Computed values

We ran DFT (r2SCAN) on Sr₂Ag₃GaAl₄ (space group P4̄m2, tetragonal) and found that its density of states within about 0.4 eV of the Fermi level is 0.427 states/eV per atom. We ran r2SCAN+SOC on Pt₇Ag₄ (space group C2/m, monoclinic) and found that its density of states within about 0.4 eV of the Fermi level is 0.721 states/eV per atom. When a Nb_Hf center in CaHfIr (space group P4/nmm, tetragonal) (1/8 substitution) is calculated with DFT (r2SCAN), the density of states within about 0.4 eV of the Fermi level is 0.852 states/eV per atom. When Pb substituting for Ni in gamma′-Ni3Al (space group Pm-3m) (1 in 24) is calculated with hybrid DFT (HSE06) (remark: doubtful: the cell isn't fully relaxed), the density of states within about 0.4 eV of the Fermi level is 0.287 states/eV per atom, the spin polarisation near the Fermi level is -0.39 %, the net spin moment of the cell is 8.55 μB and the largest spin moment on one atom is 0.776 μB. When a Pd_Si center (12-fold site) in TiSi₂ (titanium disilicide) (space group C2/c, monoclinic) (1/20 substitution) is calculated with SCAN+rVV10, the density of states within about 0.4 eV of the Fermi level is 0.340 states/eV per atom. When a Co_Sn center in A15 Ta₃Sn (6.25% Co-doped) is calculated with HSE12, the density of states within about 0.4 eV of the Fermi level is 0.665 states/eV per atom. We ran DFT (r2SCAN) on a neutral Ge vacancy (4-fold site) in La2TiIr4Ge3 (space group P-4m2) (30-atom cell) (remark: doubtful: the average over energy may be far from the value at the Fermi level itself, and can even change the other way) and found that its density of states within about 0.4 eV of the Fermi level is 0.583 states/eV per atom. We ran r2SCAN+D3(BJ) on a Hfᵢ⁰ center in HfZrVS₆ (space group R3, rhombohedral) (36-atom supercell) (remark: doubtful: the run may have ended in a false, metastable or unconverged electronic or spin state) and found that its density of states within about 0.4 eV of the Fermi level is 0.216 states/eV per atom and its spin polarisation near the Fermi level is 98.26 %. We ran WC on Hf₃Te (space group P1, triclinic) and found that its density of states within about 0.4 eV of the Fermi level is 0.685 states/eV per atom. We ran hybrid DFT (HSE06) on a Pd_Zr⁰ center in ZrPd₂ (space group I4/mmm, tetragonal) (27-atom supercell) and found that its density of states within about 0.4 eV of the Fermi level is 0.403 states/eV per atom. When an Au_Pt center (site 2 of 3) in V₄MoPt₅ (space group P4/mmm, tetragonal) (20% Au-doped) is calculated with vdW-DF-cx, the density of states within about 0.4 eV of the Fermi level is 0.881 states/eV per atom. We ran DFT (r2SCAN) on an Al_Ge center (next to 3 Ge and 1 Sn) in Sn₇Ge₄Si₃ (space group Cm, monoclinic) (1/12 substitution) and found that its density of states within about 0.4 eV of the Fermi level is 0.110 states/eV per atom. We ran hybrid DFT (HSE06) on an As_P center in Cu₂PS₄ (space group I4̄2m, tetragonal) (1/8 substitution) (remark: doubtful: it relaxed to a cell whose proportions differ from the given one's by over 8%) and found that its density of states within about 0.4 eV of the Fermi level is 0.509 states/eV per atom. When a V_Sc⁰ center in YScTe (space group P4/nmm, tetragonal) (24-atom supercell) is calculated with DFT-PBEsol, the density of states within about 0.4 eV of the Fermi level is 0.821 states/eV per atom. We ran DFT (r2SCAN) on a V_Hf⁰ center in HfZrMoRh (space group P4mm, tetragonal) (32-atom supercell) and found that its density of states within about 0.4 eV of the Fermi level is 0.767 states/eV per atom. When a V_Ga⁰ center in BaCa₂Zn₂Ga₂ (space group R3̄m, rhombohedral) (28-atom supercell) is calculated with DFT (r2SCAN) (remark: doubtful: the average over energy may be far from the value at the Fermi level itself, and can even change the other way), the density of states within about 0.4 eV of the Fermi level is 0.447 states/eV per atom.